## BiSbTe₅ (Cm), -3% [010] uniaxial strain, lateral dimensions fixed
rVV10 results
lowest optical phonon frequency at Γ (imaginary shown as negative): 35.89 cm⁻¹

## ScAlPAs (R3m), (112̄0) plane strained biaxially by -1%
PBEsol results
lowest optical phonon frequency at Γ (imaginary shown as negative): 16.65 cm⁻¹
mean clamped-ion dielectric constant: 9.397
direction-averaged n(0): 3.065

## PdAu₂Zn₂ (R3̄m), (0001) plane strained biaxially by -1%
MACE-MPA-0 (machine-learned potential) results
lowest optical phonon frequency at Γ (imaginary shown as negative): 84.25 cm⁻¹

## C54 TiGe2 (Fddd), -1.5% uniaxial strain along [001]
LDA results
lowest optical phonon frequency at Γ (imaginary shown as negative): 91.31 cm⁻¹

## RuPt₂Al₄ (R3̄m), [0001] axis strained uniaxially by -1%
PBEsol results
lowest optical phonon frequency at Γ (imaginary shown as negative): 92.44 cm⁻¹

## Mg₃PI₃ (Pm)
PET-MAD-S 1.6+D3(BJ) (machine-learned potential) results
lowest optical phonon frequency at Γ (imaginary shown as negative): 34.58 cm⁻¹

## SrCaAu₂Ga₂ (P3̄m1)
r²SCAN results
lowest optical phonon frequency at Γ (imaginary shown as negative): 58.52 cm⁻¹

## NiPt₃ (Pmmm), same cell size and shape as NiCu₃
PBEsol results
lowest optical phonon frequency at Γ (imaginary shown as negative): 119.6 cm⁻¹

## PdPtSn₂S₈ (P1̄), (100) plane strained biaxially by +1.2%
r2SCAN+D3(BJ) results
lowest optical phonon frequency at Γ (imaginary shown as negative): 77.81 cm⁻¹

## Zr₃TiC (Pm3̄m)
PBEsol results
lowest optical phonon frequency at Γ (imaginary shown as negative): 147.9 cm⁻¹

## BaGaAlSe₄ (P4/nbm), (001) plane strained biaxially by +0.75%
PBEsol results
lowest optical phonon frequency at Γ (imaginary shown as negative): 32.71 cm⁻¹

## ZrTa₂Nb₂ (C2/m)
HSE06 results
lowest optical phonon frequency at Γ (imaginary shown as negative): 37.48 cm⁻¹